DFT results

| Formula | Space group | System | Functional | Remark | Result |
|---|---|---|---|---|---|
| α-Al2O3 | R-3c | complex of a vacant Al site and a Mg dopant on an Al site, charge -1, spin 1/2, about C1 symmetry, nucleus: Mg with 5 O at 1.90 to 2.07 Å, part of the defect, 3.74 Å from the atom with the most spin | r2SCAN on HSE06 geometries | the ground state is unsure | e²qQ/h for ²⁵Mg 10.1 MHz; Voronoi spin population of the atom 0.000 electrons |
| F⁻ formation from gaseous CF3OCH3 by electron-induced ion-pair dissociation, leaving CH3OCF2⁺ | - | parent molecule: methyl trifluoromethyl ether | r2SCAN-D4//ωB97X-D3(BJ) | not checked against measurements | thermochemical threshold Eth(0 K) 9.31 eV |
| the gas-phase ion-pair formation e⁻ + SnMe3(tBu) → SnMe2(tBu)⁺ + CH3⁻ + e⁻ | - | - | B2GP-PLYP-D3(BJ)//ωB97X-D3(BJ) | not checked against measurements | thermochemical threshold Eth(0 K) 9.10 eV |
| O in place of one Mo atom 2.4 Å below the Si-terminated hexagonal MoSi2(10-11) surface | - | O relaxes off the site | RPBE on rescaled rev-vdW-DF2 geometries | the same calculation in rev-vdW-DF2 missed its lab check on pure metals; metastable, as the impurity lies over 1 eV lower away from the site | substitution energy of O for Mo (O referenced to gas-phase H2O minus H2, Mo to solid Mo) 2.99 eV; solute segregation energy (zero at the corresponding site 4.6 Å deep, negative where this site is more stable) -0.59 eV |
| single N-for-O substitution in an amorphous oxide with cation composition In:Ga:Zn = 2:1:3 | - | at an O site originally bonded to Zn at 1.88 Å, Zn at 1.92 Å, In at 2.04 Å | r²SCAN | a learned potential made the glass; not checked against measurements, and a related check on crystals missed; one site in one model; includes a lasting rearrangement of the glass | (1-/1+) charge transition level above the VBM 1.39 eV |
| unsupported (112) nanosheet comprising 8 cationic layers of t-Hf0.5Zr0.5O2 (P42/nmc) | - | indexed on a 3.6 × 3.6 × 5.2 Å cell, Hf and Zr in alternate planes, with 3 NH3 taken up on each face per 37 Å² cell | r2SCAN+rVV10 | not checked against measurements; it may have no barrier to the lower form; rough, as the bare film leaves this phase; only metastable | binding energy per adsorbed NH3 relative to the pristine film (negative for favorable binding) -0.980 eV |
| zincblende InAs | - | Ti dopant on an In site, charge +1 | PBEsol (partly with r2SCAN force constants) + T-matrix | not checked against measurements; the defect's scattering is probably a little low; a weak resonance can come from the cell's size; the host's gap nearly or wholly closes in this functional | ν_res for phonon scattering 2.2 THz |
| solid Sn(StBu)4 | - | molecular crystal, space group P-421c, 2 formula units per primitive cell | rev-vdW-DF2 | this method missed its lab check on differences between like compounds; melting and decomposition are ignored; this method overstates metal-organics' vapor pressures, on average over tenfold; this functional's sublimation energies depend on the pseudopotentials | decadic logarithm of the saturation pressure p_sat in Pa at 25 °C -6.8; decadic logarithm of the saturation pressure p_sat in Pa at 150 °C 0.3; decadic logarithm of the saturation pressure p_sat in Pa at 200 °C 2.1; decadic logarithm of the saturation pressure p_sat in Pa at 250 °C 3.5; sublimation temperature at 1 Torr vapor pressure 474 K |
| Ru(0001), with a quarter layer of O in hcp hollows (2×2) | - | B atom (bonded to 4 H and B) of intact adsorbed B2H6, coverage 0.99 per nm² | r2SCAN ΔSCF on r2SCAN+rVV10 geometries | its lab check passed, but had no case like this; at best metastable, as a reacted form is lower | binding energy of the B 1s photoemission line (zero at the Fermi level, calibrated using one measured line) 189.23 eV |
| 4H-SiC | - | Zn dopant on a C site, on the 2b site with 4 Si neighbours at a mean 1.88 Å | HSE06 | the host's gap may be too narrow | (1+/2+) charge transition level above the VBM 0.91 eV; (1+/2+) charge transition level below the CBM 2.23 eV; (0/1+) charge transition level above the VBM 1.62 eV; (0/1+) charge transition level below the CBM 1.52 eV; (1-/0) charge transition level above the VBM 2.27 eV; (1-/0) charge transition level below the CBM 0.87 eV |
| reaction Rh(cod)(Cp)* → Rh(cyclo[CH2CH2CHCHCH2CHCHCH])(Cp)* + H* on Rh(111) | - | cod: 1,5-cyclooctadiene | RPBE//rev-vdW-DF2 | the reactant is unbound in this method, so this means little | energy barrier for the surface reaction from the adsorbed initial state 0.90 eV |
| substrate-free HfO2 film with a thickness of 6 cation layers, cut parallel to the (001) plane of the polar Pca21 crystal | - | polar axis c, 1×2 cell, with 2 × (OH⁻ added on the positive face and H⁺ added on the negative face) per 52 Å² cell | PBEsol on r2SCAN+rVV10 geometries | not checked against measurements | surface energy (mean of both faces, relative to the crystal and free H2O at 0 K) 1.19 J m⁻²; E_rel w.r.t. monoclinic P21/c bulk and H2O(g) at 0 K 384.5 meV per cation; E(parent bulk) − E(monoclinic P21/c bulk) 60.0 meV per cation |
| amorphous In-Zn oxide (In:Zn = 1:1) | - | O atom (bonded to 1 In and 3 Zn; 3.03 Å from the defect) at an O vacancy (charge 0; the missing O was bonded to 1 In and 3 Zn; nearest metals In at 1.5 Å, Zn at 1.7 Å, Zn at 2.4 Å, Zn at 2.4 Å and In at 3.4 Å) | LAK on r2SCAN geometries | such values missed their lab check; a learned potential made the glass | ¹⁷O quadrupolar coupling constant C_Q -2.31 MHz |
| gaseous Ir(OMe)⁻ | - | doublet, anion of: methoxoiridium | ωB97X-D3(BJ) | a ground state's spin is unsure | ZPVE 1.096 eV; smallest harmonic wavenumber 154 cm-1; highest harmonic vibrational frequency 2972 cm-1 |
| rhombohedral LaAlO3 | - | complex of a vacant O site and a vacant La site, in its lowest form at each charge | HSE06 | rough, as the host's stress is far from linear; depends on the cell's size; not checked against measurements | relaxation volume in charge state +1 with the Fermi level at the valence band maximum 2.7 Å3; relaxation volume in charge state +1 with the Fermi level at the conduction band minimum 1.3 Å3; slope of defect formation energy vs. (001) biaxial tensile strain, charge state +1, Fermi level at VBM 105 meV/%; strain derivative of the defect formation energy for uniaxial stress along [100] (tensile strain positive), charge state +1, EF at the VBM, minimum over defect orientations -39 meV/%; maximum strain derivative of the defect formation energy over orientations, uniaxial tension along [100], charge state +1, Fermi level at the VBM 63 meV/% |
| C diffusion along the Σ5 (210)[001] symmetric tilt grain boundary in bcc Nb | - | - | GGA-PBEsol | the same calculation in r2SCAN missed its lab check | ΔE_seg (reference: most stable solute site in bulk Nb, negative = segregation favored) -0.93 eV |